{"formula": "WCl₆ on Si-terminated tetragonal WSi₂(112) with 4.8 preadsorbed I atoms per nm²", "case": "cell cross-section 1.24 nm^2", "xc": "rev-vdW-DF2", "remark": "the layer rearranges into a higher form than its reference, and a lower one may exist", "max. W-Cl bond length (adsorbate) [Å]": 2.33}